Calculated properties

According to PBE0-D3(BJ)//ωB97X-D3(BJ), e + CHClBrI → H + CClBrI+ + 2e (dissociative ionization, gas phase) has a thermodynamic threshold (T = 0 K) of 11.49 eV.
At the ωB97M-V//r2SCAN+rVV10 level, the reaction H2(g) + CH3* → H* + CH4(g) (exchange with a surface group; the molecule's H atom bonds to the surface group's C atom, and the rest of the molecule stays on the surface) at a surface Ga atom on GaN (11-20) surface, otherwise clean (next to an H-covered N atom, in-plane cell area 1.14 nm²) (remark: not checked against measurements) shows an energy of reaction between isolated reactants and isolated products of 0.29 eV, a reaction energy excluding product desorption (separated reactants to adsorbed products) of -0.07 eV and an energy cost of desorbing the gaseous product from the surface of 0.37 eV.
At the LAK + Boltzmann transport with a constant mean free path level, BiPdSe in P213 (r2SCAN structure) (remark: not checked against measurements) shows an orbital magnetoresistance with the field perpendicular to the current (three-axis average, field × mean free path = 100 T nm) of 1.7 %, an orbital magnetoresistance with the field perpendicular to the current (three-axis average, field × mean free path = 1000 T nm) of 73 %, a longitudinal Lorentz-force magnetoresistance Δρ/ρ_0 (three-axis mean, B × mean free path = 100 T nm) of 0.92 % and a longitudinal Lorentz-force magnetoresistance Δρ/ρ_0 (three-axis mean, B × mean free path = 1000 T nm) of 23 %.
According to DFT (r2SCAN), Ga on Si's site next to Pt on Si's site in diamond cubic Si in Fd-3m (net spin 1 μB at charge 0 and 0 μB at charge -1) (remark: the spin is unsure; from an extrapolated curve; such barriers missed their lab check, and real ones can be far lower) has an E_b,p (classical, CC diagram, q = -1 before capture) of 0.46 eV.
According to ωB97M-V//ωB97X-D3(BJ), the gas-phase reaction SiCl3(CH2CH2CH3) + Si(O)(OSiH3)3 → SiCl3(CH2CH2CH2) + Si(OH)(OSiH3)3 (second reactant: a molecular model of a non-bridging oxygen, which is an Si-O radical; surface modeled: silica) (remark: not checked against measurements) has a reaction enthalpy ΔH_r (298 K) of -83.0 kJ mol⁻¹, a reaction Gibbs free energy (T = 100 °C, p = 1 bar) of -87.0 kJ mol⁻¹, a reaction Gibbs free energy (T = 200 °C, p = 1 bar) of -88.6 kJ mol⁻¹, a reaction Gibbs free energy (T = 300 °C, p = 1 bar) of -90.6 kJ mol⁻¹ and a reaction Gibbs free energy (T = 400 °C, p = 1 bar) of -92.7 kJ mol⁻¹.
At the r2SCAN+rVV10 level, the reaction InCl3(N2H4)2* + 3 H* (on O) → In vacancy holding 3 H + InCl3(N2H4)2(g) at a top In atom (originally bonded to 5 O) on clean bixbyite In2O3(111) (surface area of 1.78 nm² per cell) (remark: not checked against measurements; a state may be metastable) shows an energy cost of releasing the etch product from the surface into the gas phase of 3.37 eV.
At the PBE0-D3(BJ)//ωB97X-D3(BJ) level, the reaction MnF2(g) → MnF(g) + F(g) (remark: not checked against measurements) shows a bond dissociation energy (BDE) at 0 K of 5.42 eV.
According to transition-state theory on HSE06-D3(BJ)//r2SCAN+rVV10, the etch step (*N)2(*NH)Si(NH2) + HF(g) → (*N)2SiF(NH2)···*NH2 (HF adding across the Si-N back bond (to *NH)) on a-Si3N4 (NH2 areal density = 4.3 nm⁻², NH areal density = 4.3 nm⁻²) (at the Si that starts bonded to N at 1.71, N at 1.71, N at 1.81 and N at 1.85 Å, 1.16 nm² cell) (remark: r2SCAN+rVV10 missed its lab check on barriers; a lower path may exist; its edge-sharing tetrahedra may be unusually reactive; one patch of a glass that a learned potential made; one site of one small amorphous model; the surface is metastable, as it has a lower form) has a base-10 logarithm of the reaction rate in s⁻¹ per unoccupied site, starting from the gaseous reactant at 1 Torr and 250 °C of -6.8, a base-10 logarithm of the reaction rate in s⁻¹ per unoccupied site, starting from the gaseous reactant at 1 Torr and 600 °C of -3.2, a log10(k/s⁻¹) for barrier crossing from the adsorbed state at 25 °C of -18.5, a log10(k/s⁻¹) for barrier crossing from the adsorbed state at 250 °C of -5.3 and a log10(k/s⁻¹) for barrier crossing from the adsorbed state at 600 °C of 1.6.